clean Si0.5Ge0.5(100)-p(2×2) with buckled dimers, surface Si atom (bonded to Si and Ge, and to 2 O of the adsorbate; 0.4 Å below the adsorbate-free surface's top heavy atom) beside reacted H2O2 (split into OH (on Ge and Si) and OH (on Si)), at a coverage of 0.82/nm²; r2SCAN+rVV10 (remark: one random arrangement of the alloy; other products may be lower); bond length d(Si-Si): 2.37 Å; internuclear distance of the silicon-germanium bond: 2.40 Å; distance from Si to the nearest O atom of the adsorbate: 1.65 Å; distance from Si to its farthest bonded O neighbour in the adsorbate: 1.73 Å
bare C54-TiSi2(001), surface Si atom (bonded to Si and 4 Ti, and to Ti of the adsorbate; 0.1 Å below the adsorbate-free surface's top heavy atom; one of 2 alike) beside intact adsorbed TiF4, coverage 0.64 per nm²; r2SCAN+rVV10 (remark: the thin slab distorts; the surface is metastable, as it has a lower form); bond length d(Si-Si): 2.51 Å; shortest Si-Ti bond distance: 2.51 Å; longest Si–Ti bond: 2.77 Å; Si–Ti bond length to the adsorbate: 2.64 Å